Calculated properties

1. Ti3SiC2 [P63/mmc], vacancy-mediated migration of Rh, substitutional on the Si site, paired with V_Si: optB86b-vdW on r2SCAN geometries (remark: the same calculation in r2SCAN missed its lab check; a lower path may be missing; diffusion in real samples may be far faster) activation energy of diffusion with equilibrium vacancies (against bulk Si) 3.07 eV
2. RhAl [Pm-3m], vacancy-mediated migration of Sb, initial Sb substitution on the Rh sublattice with an Rh vacancy, most stable pair places Sb on an Al site, chemical-potential bounds set by the pure elements or zero vacancy formation energy, no other compounds considered: optB86b-vdW on r2SCAN geometries (remark: the same calculation in r2SCAN missed its lab check; may not be converged with the cell's size; an upper bound; diffusion in real samples may be far faster) activation energy of diffusion with equilibrium vacancies (Rh-rich) 4.61 eV, activation energy of diffusion with equilibrium vacancies (Al-rich) 2.88 eV